We ran DFT (r2SCAN) on the neutral S vacancy in ordered Hf2Se0.5S0.5 [P-6m2, No. 187] (24-atom cell) and found that its near-Fermi-level density of states (DOS, window half-width ≈ 0.4 eV) is 0.482 states/eV per atom. When the neutral Ni vacancy (next to 3 Sc and 6 Sn) in Sc-Ni-Sn compound ScNiSn [P-62m, No. 189] (27-atom cell) is calculated with hybrid DFT (HSE06), the near-Fermi-level density of states (DOS, window half-width ≈ 0.4 eV) is 0.321 states/eV per atom. We ran HSEsol on a neutral interstitial O atom in CsRu2As2 (cesium ruthenium arsenide) [I4/mmm, No. 139] (25-atom cell) and found that its near-Fermi-level density of states (DOS, window half-width ≈ 0.4 eV) is 0.465 states/eV per atom. We ran DFT (PBEsol) on a neutral Ca vacancy in Sr5Ca2 [C2/m] (28-atom cell) and found that its near-Fermi-level density of states (DOS, window half-width ≈ 0.4 eV) is 1.331 states/eV per atom. We ran DFT (r2SCAN) on Y6As2PTe3 [P-1, No. 2] and found that its near-Fermi-level density of states (DOS, window half-width ≈ 0.4 eV) is 0.342 states/eV per atom. When a neutral Fe antisite on the Ga site in Sc-Fe-Ga-Al compound ScFe4Ga4Al4 [I4/mmm, No. 139] (26-atom cell) is calculated with DFT (PBEsol), the near-Fermi-level density of states (DOS, window half-width ≈ 0.4 eV) is 0.640 states/eV per atom, the spin polarisation near the Fermi level is -24.30 %, the net μ_spin per cell is 12.81 Bohr magnetons and the maximum local spin moment is 2.467 Bohr magnetons. We ran r2SCAN+SOC on Y-site La (site 1 of 2) in Y3MoC3 (yttrium molybdenum carbide) [Cmcm, No. 63] (16.7% La) and found that its near-Fermi-level density of states (DOS, window half-width ≈ 0.4 eV) is 0.374 states/eV per atom. When C-site B (site 2 of 2) in beta-Nb2C (1 in 9) is calculated with DFT (r2SCAN), the near-Fermi-level density of states (DOS, window half-width ≈ 0.4 eV) is 0.491 states/eV per atom. We ran DFT (r2SCAN) on Sn-site Cd in Y-Ga-Sn compound Y5Ga2Sn [Fmmm, No. 69] (1 in 4) and found that its near-Fermi-level density of states (DOS, window half-width ≈ 0.4 eV) is 0.909 states/eV per atom. We ran HSE12 on a neutral Si antisite on the Te site in Sc5Si2Te [Fmmm, No. 69] (32-atom cell) and found that its near-Fermi-level density of states (DOS, window half-width ≈ 0.4 eV) is 0.784 states/eV per atom. We ran BEEF-vdW on Pd substituting for Pt (next to 4 Pt and 8 W) in WPt [Amm2] (1 in 18) and found that its near-Fermi-level density of states (DOS, window half-width ≈ 0.4 eV) is 0.616 states/eV per atom. We ran r2SCAN+rVV10 on Y2Zn3Ge (yttrium zinc germanide) [Fmmm, No. 69] and found that its near-Fermi-level density of states (DOS, window half-width ≈ 0.4 eV) is 0.487 states/eV per atom. When a neutral N interstitial in W2MoN3 [P-6m2] (24-atom cell) is calculated with DFT (r2SCAN), the near-Fermi-level density of states (DOS, window half-width ≈ 0.4 eV) is 0.380 states/eV per atom. We ran DFT (PBEsol) on the Zr-Zn-In compound Zr3ZnIn2 [P4/mmm, No. 123] and found that its near-Fermi-level density of states (DOS, window half-width ≈ 0.4 eV) is 0.773 states/eV per atom. We ran WC on O-site C (next to 1 Cu) in Sr2CuO3 (strontium copper oxide) [Immm, No. 71] (1 in 15) and found that its near-Fermi-level density of states (DOS, window half-width ≈ 0.4 eV) is 0.270 states/eV per atom. When a neutral interstitial H atom in TiHfTaSe6 (titanium hafnium tantalum selenide) [P3m1, No. 156] (36-atom cell) is calculated with rev-vdW-DF2, the near-Fermi-level density of states (DOS, window half-width ≈ 0.4 eV) is 0.408 states/eV per atom. We ran DFT (PBEsol) on the neutral In vacancy (site 2 of 3) in Sc-Rh-In compound Sc2RhIn8 [P4/mmm, No. 123] (33-atom cell) and found that its near-Fermi-level density of states (DOS, window half-width ≈ 0.4 eV) is 0.414 states/eV per atom. When NbW3SSe7 [Pm, No. 6] is calculated with HISS, the near-Fermi-level density of states (DOS, window half-width ≈ 0.4 eV) is 0.258 states/eV per atom. When the neutral Pt vacancy (next to 4 Mg and 8 Pt) in Mg-Pt-Sn compound MgPt6Sn [P4/mmm, No. 123] (32-atom cell) is calculated with DFT (PBEsol), the near-Fermi-level density of states (DOS, window half-width ≈ 0.4 eV) is 0.633 states/eV per atom. When CuMo7N8 (copper molybdenum nitride) [P3m1, No. 156] (far pair) is calculated with BLYP, the near-Fermi-level density of states (DOS, window half-width ≈ 0.4 eV) is 0.451 states/eV per atom. We ran HISS on Ge-site Zn (6-fold site) in Ta10Ge7 (tantalum germanide) [P-31m, No. 162] (1 in 14) and found that its near-Fermi-level density of states (DOS, window half-width ≈ 0.4 eV) is 0.350 states/eV per atom. When SrPd3P (strontium palladium phosphide) [C2/m, No. 12] is calculated with HSE12s, the near-Fermi-level density of states (DOS, window half-width ≈ 0.4 eV) is 0.345 states/eV per atom. When the Ta-Cr-Mn compound Ta2CrMn3 [R-3m, No. 166] is calculated with DFT (LDA), the near-Fermi-level density of states (DOS, window half-width ≈ 0.4 eV) is 1.359 states/eV per atom, the spin polarisation near the Fermi level is 7.03 % and the maximum local spin moment is 0.819 Bohr magnetons. When a neutral S self-interstitial in AuCu2GaS4 (gold copper gallium sulfide) [I-42m, No. 121] (32-atom cell) is calculated with MS1, the near-Fermi-level density of states (DOS, window half-width ≈ 0.4 eV) is 0.513 states/eV per atom.